DFT results

| compound | space group | case | functional | remark | result |
|---|---|---|---|---|---|
| second intermediate in the aqueous cleavage of the Si-O bond of Si(OH)F2-OSiH3 (a cluster model of SiO2) by water (helped by HF) | - | 3 further explicit waters, etchant at 1 mol/L, associative path; at this point: adduct | B3LYP-D4/C-PCM | - | Si–O(leaving group) distance 1.694 angstrom |
| sinoite (Si2N2O) | - | Cu replacing Si, charge 0, spin 3/2, about C1 symmetry, nucleus: Si with 1 O at 1.61 Å and 3 N at 1.70 to 1.75 Å, 3.11 Å from the atom with the most spin | r²SCAN on HSE06 geometries | the isotropic part lacks core polarization | ²⁹Si Fermi contact term 8.42 MHz; anisotropic HF interaction constant b for ²⁹Si (defined by A∥ = a + 2b) -0.50 MHz |
| amorphous ternary oxide containing indium and zinc in a mole ratio of 1 to 5 | - | O atom (bonded to 4 Zn; 2.08 Å from the defect) at interstitial H (charge +1; as a hydroxyl; nearest metals Zn at 2.4 Å, Zn at 2.5 Å, Zn at 2.6 Å, Zn at 2.6 Å and Zn at 2.7 Å) | r2SCAN | such values missed their lab check; a learned potential made the glass; includes a lasting rearrangement of the glass | ¹⁷O QCC (C_Q) 2.58 MHz; quadrupolar asymmetry parameter η_Q 0.23 |
| 180° ferroelectric domain wall parallel to (100) in the polar orthorhombic (Pca2_1) phase of HfO2 | - | tetragonal pattern, in-register polar layers, -1% biaxial strain perpendicular to the polar axis | PBEsol | not checked against measurements | γ_DW 260.3 mJ/m²; coherent domain-wall motion barrier per step, with O kept in its cation tetrahedron 105.0 mJ/m²; polarization change across the domain wall, O staying in its cation tetrahedron 114.8 μC/cm2 |
| O-deficient, Y-doped monoclinic Hf0.5Zr0.5O2 (P21/c), 12.5% of cation sites holding Y and 3.12% of O sites empty for charge neutrality | - | 0% biaxial strain relative to the polar phase's (001) plane, lowest-energy orientation for this phase, one Hf14Zr14Y4O62 SQS cell | LDA | not checked against measurements | mean static dielectric constant at fixed strain 17.9; static ε^S_33 in the film frame, long axis along the normal and twofold axis in the plane 15.6; mean electronic dielectric constant 4.99; smallest principal component of the clamped static dielectric tensor 15.4; ε_2^S (static, ε_1^S ≤ ε_2^S ≤ ε_3^S, principal values) 18.6; largest principal static dielectric constant at fixed strain 19.6 |
| 1,3-CHD(ads) on Ni(111) | - | chd: 1,3-cyclohexadiene | RPBE//rev-vdW-DF2 | the same calculation in rev-vdW-DF2 missed its lab check | adsorption energy E_ads (negative = bound) -0.13 eV; ΔE_form (ref. CH4(g) and H2(g)) 7.14 eV |
| missing O atom with 2 H atoms added, near the boundary of amorphous HfO2 on amorphous InGa3Zn2O8 | - | z = 5.8 Å into amorphous HfO2, with z = 0 at interface 1 | HSE06 | one site in one model; shallow levels aren't counted; the passivant doesn't stay bonded at the defect | lowest-formation-energy charge state across the whole amorphous InGa3Zn2O8 band gap 4 e |
| the aqueous cleavage of the Si-O bond of Si(OH)3-OSi(OH)3 (a cluster model of SiO2) by H2SO4 | - | 3 further explicit waters, etchant at 1 mol/L, its parts already together, an alternative to the lowest path found, associative path | PBE0-D3(BJ)/SMD//B3LYP-D4 | this method missed its lab check | ΔG‡ at 25 °C (maximum rise in G from the reactants or any prior minimum) 75.8 kJ/mol |
| CH3CH(C)CH3 adsorbed on the Al/Co-terminated CoAl(110) surface | - | - | RPBE//rev-vdW-DF2 | the same calculation in rev-vdW-DF2 missed its lab check | ΔE_form (ref. CH4(g) and H2(g)) 3.45 eV |
| amorphous In-Ga-Zn oxide (In:Ga:Zn = 3:1:2) | - | Zn atom (bonded to 4 O at 1.93 to 2.15 Å), defect-free, quenched sample 3 | r²SCAN with semicore states | such values missed their lab check; a learned potential made the glass | ⁶⁷Zn NMR quadrupolar coupling parameter C_Q -28.6 MHz |
| h-BN | P63/mmc | Nb replacing B, chemical potentials referenced to the elemental phases | HSE06 | a hybrid suits this metal reservoir poorly; not checked against measurements | midgap formation energy 5.76 eV; thermodynamically stable charge state at E_F = E_VBM + E_g/2 1 e; formation energy at the VBM for charge state +2 1.58 eV; formation energy at the VBM for charge state +1 3.00 eV; formation energy at the VBM for charge state 0 5.80 eV; formation energy at the VBM for charge state -1 10.27 eV |
| zinc-blende InP | F-43m | vacancy of In next to a vacancy of P, charge +1, spin 1/2, about Cs symmetry, nucleus: In with 4 P at 2.54 to 2.57 Å, 2.56 Å from the atom with the most spin | DD-PBE0 on HSE06 geometries | - | net unpaired spin inside the atomic Voronoi polyhedron 0.002 electrons |
| O interstitial in amorphous In-Zn-O (In:Zn = 5:1) | - | peroxide site, bond lengths at q = 0: O(1)–Zn 1.95 Å, O(1)–In 2.36 Å, O(2)–Zn 2.12 Å, O(2)–In 2.15 Å | HSE06 (relaxed in HSE06) | a learned potential made the glass; not checked against measurements, and a related check on crystals missed; one site in one model | transition level ε(0/-) measured down from the CBM -0.15 eV; transition level ε(-/2-) measured down from the CBM 0.82 eV; transition level ε(0/2-) measured from the VBM 1.65 eV; transition level ε(0/-) measured from the VBM 2.13 eV; transition level ε(-/2-) measured from the VBM 1.16 eV |
| thermal-mode ALD Mo on Mo(110) (precursor: MoI4, co-reactant: Si2H6) | - | doses: 10 Pa for 2 s then 100 Pa for 10 s, with 5 s purges | a mean-field microkinetic model on optB88-vdW//rev-vdW-DF2 (worse than guessing on published processes) | this model missed its lab check; unlimited, CVD-like growth from an endless supply of gas | net growth per cycle (GPC) of Mo at 400 °C 72 atoms/nm² |
| amorphous oxide with a metal composition of In:Ga:Zn = 4:2:3 | - | O atom (bonded to 1 In, 1 Ga and 1 Zn at 1.85 to 2.14 Å), defect-free, melt-quenched sample 4 | r²SCAN with semicore states | such values missed their lab check; a learned potential made the glass | ¹⁷O QCC (C_Q) 5.05 MHz |
| cleavage of the MoH(CO)3–CO bond in gas-phase MoH(CO)4 | - | - | CCSD(T)//ωB97X-D3(BJ) | not checked against measurements | bond cleavage energy at 0 K 1.51 eV |
| α-quartz SiO2(0001) with 9.7 geminal silanols per nm², after replacing 3.5 OH per nm² by F | - | removal of one surface atom as SiF4(g), 1.44 nm² cell | rev-vdW-DF2//r²SCAN+rVV10 | not checked against measurements; an upper bound | energy required for removal at the least strongly held site found, any ligands being taken from the surface 7.58 eV |
| *CH3C(CH3)OH → *CH3C(CH3)O + *H over Ru(0001) | - | - | harmonic transition-state theory on rev-vdW-DF2 | this method missed its lab check on barriers | 200 °C forward rate constant, log10(k/s⁻¹) 7.5; 300 °C forward rate constant, log10(k/s⁻¹) 8.5; 400 °C forward rate constant, log10(k/s⁻¹) 9.2; 300 °C reverse rate constant per site at unit coverages, log10(k/s⁻¹) 2.4 |
| Si(111) surface with each topmost Si atom bonded to one H atom | - | etch step (*Si)SiHCl2 → *SiH + SiCl2(g) (SiCl2 leaving), in-plane cell area of 1.15 nm² | RPBE//r²SCAN+rVV10 | not checked against measurements | reaction energy (to the adsorbed products, before desorption) 1.35 eV |
| low-density amorphous structure of InGaZnO4 at 4.75 grams per cubic centimetre | - | In atom (neighbours O at 2.01, 2.05, 2.06 and 2.06 Å; nearest metal Ga at 3.16 Å; 3.16 Å from the defect) at an O vacancy (charge +1; the missing O was bonded to 1 In and 1 Ga; nearest metals Ga at 1.9 Å, In at 1.9 Å, In at 3.2 Å, Zn at 3.5 Å and Zn at 3.9 Å) | r2SCAN | not checked against measurements; a learned potential made the glass; this method's Ga and In couplings were 30 to 70% too small in two measured radicals; the isotropic part lacks core polarization; this form is never the stable one in HSE06 | Fermi contact term for ¹¹⁵In -22.0 MHz; ¹¹⁵In hyperfine coupling tensor principal component (smallest in magnitude) -21.3 MHz; principal hyperfine parameter A_ii of ¹¹⁵In (second largest in magnitude) -21.8 MHz; principal value of A(¹¹⁵In) with the largest magnitude -22.9 MHz |
| O3 adsorbed on the clean Al(111) surface | - | undissociated, 0.91 molecules/nm² | r²SCAN+rVV10 | a lower site may have been missed; at best metastable, as a reacted form is lower in r2SCAN+rVV10 | work function shift upon adsorption 0.46 eV |
| loss of Br⁻ from RuO2Br on gas-phase electron attachment to leave neutral RuO2 | - | - | r²SCAN-D4//ωB97X-D3(BJ) | not checked against measurements | minimum energy thermochemically required for the reaction at 0 K 0.08 eV |
| Ti on Mo's site in free-standing monolayer 2H-MoS2 | - | - | dielectric-dependent range-separated hybrid r²SCAN | such values missed their lab check | transition level ε(-/2-) measured from the VBM 2.16 eV; transition level ε(-/2-) measured down from the CBM 0.59 eV; ε(-1/-2) − E_vac -4.50 eV |
| elementary step CH3* → CH2* + H* on the Si-terminated (210) surface of HfSi (cell with b < c < a) | - | - | harmonic transition-state theory on rev-vdW-DF2 | this method missed its lab check on barriers | 200 °C forward rate constant, log10(k/s⁻¹) 5.8; 300 °C forward rate constant, log10(k/s⁻¹) 7.1; 400 °C forward rate constant, log10(k/s⁻¹) 8.0; 300 °C reverse rate constant per site at unit coverages, log10(k/s⁻¹) 4.5 |
| intermediate of the gas-phase silylation Ir(Me-amd)(CO)2 + SiH4 → Ir(SiH3)(CO)2 + HMe-amd | - | singlet, whose only reacting bonds are the old Ir-N and the new Ir-Si; HMe-amd: N,N'-dimethylacetamidine, Me-amd: N,N'-dimethylacetamidinate | PBE0-D3(BJ)//ωB97X-D3(BJ) | not checked against measurements | ΔH_298 with respect to the isolated reactants -54.0 kJ/mol |
| O_i in a-In-Ga-Zn-O (In:Ga:Zn = 3:2:1) | - | at a site where it rests at charge 0 as a peroxide ion, with O bonded to In at 2.14 Å, In at 2.14 Å, and O bonded to Zn at 1.96 Å, In at 2.24 Å, Zn at 2.30 Å | r2SCAN | a learned potential made the glass; not checked against measurements, and a related check on crystals missed; the RPA puts such levels lower in energy; one site in one model | transition level ε(0/2-) measured down from the CBM 0.93 eV |
| amorphous Ga2O3 | - | Ga atom (neighbours O at 1.89, 1.92 and 2.01 Å; nearest metal Ga at 2.89 Å; 1.85 Å from the defect) with the most spin in its sphere at an O vacancy (charge +1; the missing O was bonded to 2 Ga; nearest metals Ga at 1.9 Å, Ga at 2.9 Å, Ga at 3.1 Å, Ga at 3.4 Å and Ga at 3.5 Å) | HSE06 on r²SCAN geometries | a learned potential made the glass; this form is never the stable one in HSE06 | s-orbital spin population in the atom's PAW sphere 0.250 electrons; p-orbital spin population in the atom's PAW sphere 0.138 electrons; d spin density integrated over the atom's PAW sphere 0.000 electrons |
| H adsorbed on clean W(110), coverage 10.6 nm⁻² | - | reaction H(g) → H(surface), cell area 0.85 nm² | RPBE//r²SCAN+rVV10 | r2SCAN+rVV10 missed its lab check | mean reaction energy between zero coverage and this coverage -2.89 eV |
| gaseous NbO(NH2)2 | - | name: diamidooxoniobium | ωB97M-V//ωB97X-D3(BJ) | - | Nb 4d character of the vertically ionized orbital 66 %; Nb 5s character of the vertically ionized orbital 24 %; fraction of the vertically ionized orbital outside the occupied free-atom shells 4 %; rms radius of the hole orbital for vertical ionization 1.5 angstrom |
| t-phase HfO2 (P42/nmc) with 3.12% Ca (cation-site basis) and 1.56% compensating O vacancies (O-site basis) | - | 0% biaxial strain relative to the polar phase's (111) plane, lowest-energy orientation for this phase, one Hf31CaO63 SQS cell | r²SCAN+rVV10 | the tetragonal cell is distorted, and is tetragonal only on average | mean Born effective charge on Ca atoms 2.55 e; mean Born effective charge on Hf atoms 5.21 e; mean Born effective charge on O atoms -2.60 e |
| GeSi3 | P-4m2 | Ni on Si's site, an ordered alloy, on the 1c site with 4 Si neighbours at a mean 2.36 Å | DD-RSH-CAM | a further charge may be stable; this method missed its lab check | upper limit of the stable charge-state range 0.00 e |
| gaseous GaMe2(tBu) | - | name: (tert-butyl)dimethylgallium | PBE0-D3(BJ)//ωB97X-D3(BJ) | not checked against measurements | adiabatic ionisation energy 7.33 eV |